The etch step (*Si)2(*SiCl)Si• + XeF2(g) → (*Si)2(*SiCl)SiF + XeF(g) (the dangling bond taking F from XeF2) on Cl-terminated Si(100)-(2×1) (one Cl per dimer atom) (supercell cross-section 1.18 nm²) was studied in r2SCAN+rVV10, where its zero-point energy correction to the reaction energy from separated reactants to separated products equals 0.00 eV.